Calculated properties

| Compound | Symmetry | Case | observed | Functional | Remark | Effective mass of electrons [mₑ] |
|---|---|---|---|---|---|---|
| Ca2CrSbO6 | C2/m | - | - | DFT-r2SCAN | - | 1.06 |
| K2Ga2As3 | P21/c | +0.75% uniaxial strain along [100] | - | GAM | - | 0.16 |
| SrNb2Se6 | P-31m | - | - | BLYP | doubtful | 1.15 |
| LaSn2BiO6 | R-3 | constrained to the LaSn2TaO6 lattice | - | LAK | - | 0.87 |
| ScAl2N3 | Amm2 | - | - | DFT-PBEsol | - | 0.62 |
| C14H16Cl2N2O6 | P-1 | biaxially strained by -2.4% in the (100) plane | - | rVV10 | doubtful | 8.24 |
| C4H8N10O8 | P-1 | P = 1.5 GPa | - | HSE06+D3(BJ) | doubtful | 3.92 |
| KAgMnCl6 | P312 | - | - | r2SCAN+rVV10 | doubtful | 3.38 |
| Cs2Li4Ac2BiSb3 | Cm | - | - | DFT-r2SCAN | doubtful | 0.46 |
| gamma-MgH2 | Pbcn | -0.8% uniaxial strain parallel to [010] | - | r2SCAN+D4 | - | 0.53 |
| Cs3VTe4 | I-43m | - | - | DFT-PBEsol | - | 0.97 |
| C5H13O3P | P21/c | P = 1 GPa | - | HSE06+D3 | - | 0.67 |
| B2Al4As5P | P3m1 | - | - | r2SCAN+D3(BJ) | - | 0.14 |
| Cd3MgS2Te2 | Pmm2 | biaxially strained by -1.6% in the (100) plane | - | DFT-r2SCAN | - | 0.15 |
| AgTlMnTe2 | F222 | - | - | DFT-r2SCAN | doubtful | 0.34 |
| LiAcFeH6 | P3m1 | - | - | DFT-r2SCAN | - | 0.97 |
| N-Nb2O5 | - | biaxially strained by -1.5% in the (100) plane | Nb2O5 (α): electron mass 4 m_e (oxygen-deficient, n-type, Seebeck effect) | r2SCAN+rVV10 | - | 0.70 |
| La2STeH2 | P-3m1 | +2% uniaxial strain parallel to [1-100] | - | PBEsol+D3(BJ) | - | 0.36 |
| C12H12S4 | P21/c | P = 8 GPa | - | SCAN | - | 3.87 |
| CuBS2 | P21 | +0.75% uniaxial strain parallel to [001] | - | v2-sregTM | doubtful | 1.02 |
| C10H8N2S | P-1 | P = 4.5 GPa | - | r2SCAN+D3(BJ) | - | 2.36 |
| CsAgS3 | C2/c | - | - | DFT (LDA) | - | 0.50 |
| IBr3 | P-1 | P = 2 GPa | - | rev-vdW-DF2 | doubtful | 0.25 |
| CdSnGeO5 | C2/c | - | - | HLE17 | - | 0.30 |
| Mg2GeTe4 | I-42m | - | - | WC | - | 0.60 |
| MgZn5Se2Te4 | P3m1 | -1.2% biaxial strain in the (0001) plane | - | DFT-PBEsol | - | 0.11 |
| KAuCdTe2 | P2/c | - | - | DFT-r2SCAN | - | 0.42 |
| Ga3Al5PAs7 | Pm | +0.8% uniaxial strain parallel to [001] | - | DFT-PBEsol | - | 0.12 |
| Be2CuAlTe4 | I-42m | - | - | DFT-r2SCAN | - | 0.41 |
| MgAl2HfO6 | R3 | - | - | DFT-r2SCAN | - | 0.86 |
| KNaZn3O4 | Cm | biaxially strained by +1.5% in the (001) plane | - | DFT-r2SCAN | - | 0.29 |
| Ga4Al3As7 | R3 | - | - | DFT-HSE06 | - | 0.09 |